Computed values

pair of neutral Cd and Lu atoms in vacuum, lowest electronic state found, relative to the separated-atom limit | scalar-relativistic Hartree-Fock (remark: not checked against measurements) | interaction energy (0.9 Å apart) 400.2 eV | interaction energy (1 Å apart) 249.0 eV | interaction energy (1.1 Å apart) 160.1 eV | interaction energy (1.2 Å apart) 105.6 eV | interaction energy (1.3 Å apart) 70.86 eV | interaction energy (1.4 Å apart) 48.22 eV
pair of neutral Sr and Pd atoms in vacuum, lowest electronic state found, relative to the separated-atom limit | scalar-relativistic LDA (remark: not checked against measurements) | interaction energy (2.2 Å apart) -3.090 eV
pair of neutral He and Sc atoms in vacuum, lowest electronic state found, relative to the separated-atom limit | scalar-relativistic ωB97M-V (remark: not checked against measurements) | interaction energy (1.2 Å apart) 7.117 eV | interaction energy (1.3 Å apart) 4.735 eV | interaction energy (1.4 Å apart) 3.175 eV | interaction energy (1.5 Å apart) 2.170 eV | interaction energy (1.6 Å apart) 1.532 eV | interaction energy (1.8 Å apart) 0.872 eV
pair of neutral Si and Re atoms in vacuum, lowest electronic state found, relative to the separated-atom limit | scalar-relativistic MP2 (remark: not checked against measurements; lacks spin-orbit coupling, which matters here) | interaction energy (0.9 Å apart) 186.8 eV | interaction energy (1 Å apart) 117.0 eV | interaction energy (1.1 Å apart) 73.81 eV | interaction energy (1.3 Å apart) 29.98 eV | interaction energy (1.5 Å apart) 10.28 eV | interaction energy (1.6 Å apart) 4.976 eV
pair of neutral Fe and Ni atoms in vacuum, lowest electronic state found, relative to the separated-atom limit | scalar-relativistic r²SCAN (remark: not checked against measurements) | interaction energy (0.25 Å apart) 7816.2 eV | interaction energy (0.3 Å apart) 5047.0 eV | interaction energy (0.35 Å apart) 3439.3 eV | interaction energy (0.4 Å apart) 2423.2 eV | interaction energy (0.45 Å apart) 1661.4 eV | interaction energy (0.5 Å apart) 1155.9 eV
pair of neutral Zn and Xe atoms in vacuum, lowest electronic state found, relative to the separated-atom limit | scalar-relativistic r²SCAN (remark: not checked against measurements) | interaction energy (3.5 Å apart) 0.057 eV | interaction energy (3.75 Å apart) 0.020 eV
pair of neutral C and Cd atoms in vacuum, lowest electronic state found, relative to the separated-atom limit | scalar-relativistic r²SCAN (remark: not checked against measurements) | interaction energy (0.15 Å apart) 9487.3 eV | interaction energy (0.2 Å apart) 5575.3 eV | interaction energy (0.25 Å apart) 3497.8 eV | interaction energy (0.3 Å apart) 2290.3 eV | interaction energy (0.35 Å apart) 1565.9 eV | interaction energy (0.4 Å apart) 1115.6 eV
pair of neutral O and Ar atoms in vacuum, lowest electronic state found, relative to the separated-atom limit | scalar-relativistic ωB97M-V (remark: not checked against measurements) | interaction energy (0.35 Å apart) 958.2 eV | interaction energy (0.4 Å apart) 694.0 eV | interaction energy (0.45 Å apart) 521.2 eV | interaction energy (0.5 Å apart) 400.7 eV | interaction energy (0.6 Å apart) 234.7 eV | interaction energy (0.7 Å apart) 132.0 eV
pair of neutral B and Ni atoms in vacuum, lowest electronic state found, relative to the separated-atom limit | scalar-relativistic r²SCAN (remark: not checked against measurements) | interaction energy (1.4 Å apart) -2.476 eV
pair of neutral N and Hg atoms in vacuum, lowest electronic state found, relative to the separated-atom limit | scalar-relativistic LDA (remark: not checked against measurements) | interaction energy (0.2 Å apart) 8784.9 eV | interaction energy (0.25 Å apart) 5442.4 eV | interaction energy (0.3 Å apart) 3545.2 eV | interaction energy (0.35 Å apart) 2383.9 eV | interaction energy (0.4 Å apart) 1662.1 eV | interaction energy (0.45 Å apart) 1195.7 eV
an isolated pair of neutral Al and Pt atoms, lowest electronic state found, relative to the separate atoms | scalar-relativistic CCSD(T) (remark: not checked against measurements; lacks spin-orbit coupling, which matters here) | interaction energy (0.9 Å apart) 186.2 eV | interaction energy (1 Å apart) 117.8 eV | interaction energy (1.1 Å apart) 73.08 eV | interaction energy (1.2 Å apart) 44.98 eV | interaction energy (1.3 Å apart) 27.10 eV | interaction energy (1.4 Å apart) 15.59 eV
an isolated pair of neutral As and Sr atoms, lowest electronic state found, relative to the separate atoms | scalar-relativistic MP2 (remark: not checked against measurements) | interaction energy (0.4 Å apart) 3786.1 eV | interaction energy (0.45 Å apart) 2702.5 eV | interaction energy (0.5 Å apart) 1997.9 eV | interaction energy (0.6 Å apart) 1106.9 eV | interaction energy (0.7 Å apart) 622.0 eV | interaction energy (0.8 Å apart) 376.0 eV
an isolated pair of neutral N and Kr atoms, lowest electronic state found, relative to the separate atoms | scalar-relativistic r²SCAN (remark: not checked against measurements) | interaction energy (0.125 Å apart) 11778.3 eV | interaction energy (0.15 Å apart) 8482.2 eV | interaction energy (0.2 Å apart) 4895.9 eV | interaction energy (0.25 Å apart) 3157.7 eV | interaction energy (0.3 Å apart) 2131.1 eV | interaction energy (0.35 Å apart) 1460.7 eV
pair of neutral As and Pt atoms in vacuum, lowest electronic state found, relative to the separated-atom limit | scalar-relativistic r²SCAN (remark: not checked against measurements) | interaction energy (0.8 Å apart) 531.8 eV | interaction energy (0.9 Å apart) 326.9 eV | interaction energy (1 Å apart) 203.4 eV
pair of neutral Se and Rb atoms in vacuum, lowest electronic state found, relative to the separated-atom limit | scalar-relativistic LDA (remark: not checked against measurements) | interaction energy (0.3 Å apart) 8060.5 eV | interaction energy (0.35 Å apart) 5441.6 eV | interaction energy (0.4 Å apart) 3781.7 eV | interaction energy (0.45 Å apart) 2698.7 eV | interaction energy (0.5 Å apart) 1995.4 eV | interaction energy (0.6 Å apart) 1108.0 eV
pair of neutral Ga and Zr atoms in vacuum, lowest electronic state found, relative to the separated-atom limit | scalar-relativistic Hartree-Fock (remark: not checked against measurements) | interaction energy (2.2 Å apart) 0.451 eV | interaction energy (2.4 Å apart) -0.439 eV
pair of neutral N and Ge atoms in vacuum, lowest electronic state found, relative to the separated-atom limit | scalar-relativistic CCSD(T) (remark: not checked against measurements) | interaction energy (0.9 Å apart) 54.76 eV | interaction energy (1 Å apart) 31.42 eV | interaction energy (1.1 Å apart) 16.56 eV | interaction energy (1.2 Å apart) 7.364 eV | interaction energy (1.3 Å apart) 1.883 eV | interaction energy (1.4 Å apart) -1.207 eV
pair of neutral S and Sr atoms in vacuum, lowest electronic state found, relative to the separated-atom limit | scalar-relativistic MP2 (remark: not checked against measurements) | interaction energy (0.2 Å apart) 11182.5 eV | interaction energy (0.25 Å apart) 6853.4 eV | interaction energy (0.3 Å apart) 4467.5 eV | interaction energy (0.35 Å apart) 3083.4 eV | interaction energy (0.4 Å apart) 2229.7 eV | interaction energy (0.45 Å apart) 1637.7 eV
pair of neutral Ga and Br atoms in vacuum, lowest electronic state found, relative to the separated-atom limit | scalar-relativistic r²SCAN (remark: not checked against measurements) | interaction energy (1.2 Å apart) 46.97 eV | interaction energy (1.3 Å apart) 29.57 eV | interaction energy (1.4 Å apart) 17.93 eV | interaction energy (1.5 Å apart) 10.10 eV | interaction energy (1.6 Å apart) 4.839 eV | interaction energy (1.8 Å apart) -0.977 eV
an isolated pair of neutral Kr and Pt atoms, lowest electronic state found, relative to the separate atoms | scalar-relativistic Hartree-Fock (remark: not checked against measurements; lacks spin-orbit coupling, which matters here) | interaction energy (1.8 Å apart) 7.220 eV | interaction energy (2 Å apart) 3.293 eV | interaction energy (2.2 Å apart) 1.816 eV | interaction energy (2.4 Å apart) 1.080 eV | interaction energy (2.6 Å apart) 0.610 eV
pair of neutral Pd and Os atoms in vacuum, lowest electronic state found, relative to the separated-atom limit | scalar-relativistic CCSD(T) (remark: not checked against measurements; lacks spin-orbit coupling, which matters here; less sure, as one determinant describes the pair poorly) | interaction energy (1.8 Å apart) 3.684 eV
pair of neutral Mg and K atoms in vacuum, lowest electronic state found, relative to the separated-atom limit | scalar-relativistic r²SCAN (remark: not checked against measurements) | interaction energy (0.125 Å apart) 11412.7 eV | interaction energy (0.15 Å apart) 8342.7 eV | interaction energy (0.2 Å apart) 4829.6 eV | interaction energy (0.25 Å apart) 3033.4 eV | interaction energy (0.3 Å apart) 2046.8 eV | interaction energy (0.35 Å apart) 1469.9 eV
pair of neutral Ba and Pb atoms in vacuum, lowest electronic state found, relative to the separated-atom limit | scalar-relativistic PBE0 (remark: not checked against measurements; lacks spin-orbit coupling, which matters here) | interaction energy (1.2 Å apart) 169.5 eV | interaction energy (1.3 Å apart) 115.6 eV | interaction energy (1.4 Å apart) 80.07 eV | interaction energy (1.5 Å apart) 55.88 eV | interaction energy (1.6 Å apart) 39.08 eV | interaction energy (1.8 Å apart) 18.84 eV
pair of neutral Ca and Mn atoms in vacuum, lowest electronic state found, relative to the separated-atom limit | scalar-relativistic ωB97M-V (remark: not checked against measurements) | interaction energy (0.5 Å apart) 964.6 eV | interaction energy (0.6 Å apart) 534.9 eV | interaction energy (0.7 Å apart) 291.1 eV | interaction energy (0.8 Å apart) 169.0 eV | interaction energy (0.9 Å apart) 105.1 eV | interaction energy (1 Å apart) 66.74 eV
pair of neutral W and Ir atoms in vacuum, lowest electronic state found, relative to the separated-atom limit | scalar-relativistic ωB97M-V (remark: not checked against measurements; lacks spin-orbit coupling, which matters here) | interaction energy (1.1 Å apart) 171.5 eV | interaction energy (1.2 Å apart) 102.8 eV | interaction energy (1.3 Å apart) 60.61 eV | interaction energy (1.4 Å apart) 34.43 eV | interaction energy (1.5 Å apart) 18.34 eV | interaction energy (1.6 Å apart) 8.517 eV
pair of neutral Pd and Au atoms in vacuum, lowest electronic state found, relative to the separated-atom limit | scalar-relativistic r²SCAN (remark: not checked against measurements) | interaction energy (1.5 Å apart) 29.58 eV | interaction energy (1.6 Å apart) 18.07 eV | interaction energy (1.8 Å apart) 5.556 eV | interaction energy (2 Å apart) 0.350 eV | interaction energy (2.2 Å apart) -1.585 eV | interaction energy (2.4 Å apart) -2.096 eV
pair of neutral Br and Bi atoms in vacuum, lowest electronic state found, relative to the separated-atom limit | scalar-relativistic MP2 (remark: not checked against measurements) | interaction energy (0.5 Å apart) 3462.0 eV | interaction energy (0.6 Å apart) 1882.3 eV | interaction energy (0.7 Å apart) 1105.8 eV | interaction energy (0.8 Å apart) 674.4 eV | interaction energy (0.9 Å apart) 417.9 eV | interaction energy (1 Å apart) 264.4 eV
pair of neutral Mo and Os atoms in vacuum, lowest electronic state found, relative to the separated-atom limit | scalar-relativistic LDA (remark: not checked against measurements) | interaction energy (0.8 Å apart) 640.1 eV | interaction energy (0.9 Å apart) 375.4 eV | interaction energy (1 Å apart) 221.7 eV
pair of neutral Sc and Xe atoms in vacuum, lowest electronic state found, relative to the separated-atom limit | scalar-relativistic LDA (remark: not checked against measurements) | interaction energy (0.6 Å apart) 1063.4 eV | interaction energy (0.7 Å apart) 633.9 eV | interaction energy (0.8 Å apart) 405.8 eV | interaction energy (0.9 Å apart) 273.0 eV | interaction energy (1 Å apart) 187.2 eV | interaction energy (1.1 Å apart) 127.7 eV
an isolated pair of neutral I and Tl atoms, lowest electronic state found, relative to the separate atoms | scalar-relativistic r²SCAN (remark: not checked against measurements; lacks spin-orbit coupling, which matters here) | interaction energy (2 Å apart) 3.519 eV | interaction energy (2.2 Å apart) -0.600 eV | interaction energy (2.4 Å apart) -2.552 eV
pair of neutral He and Nb atoms in vacuum, lowest electronic state found, relative to the separated-atom limit | scalar-relativistic LDA (remark: not checked against measurements) | interaction energy (0.3 Å apart) 742.6 eV | interaction energy (0.35 Å apart) 532.4 eV | interaction energy (0.4 Å apart) 387.5 eV | interaction energy (0.45 Å apart) 284.7 eV | interaction energy (0.5 Å apart) 211.4 eV | interaction energy (0.6 Å apart) 121.1 eV
pair of neutral Cr and Te atoms in vacuum, lowest electronic state found, relative to the separated-atom limit | scalar-relativistic LDA (remark: not checked against measurements) | interaction energy (0.7 Å apart) 625.1 eV | interaction energy (0.8 Å apart) 388.9 eV | interaction energy (0.9 Å apart) 252.8 eV | interaction energy (1 Å apart) 165.6 eV | interaction energy (1.1 Å apart) 108.0 eV | interaction energy (1.2 Å apart) 69.86 eV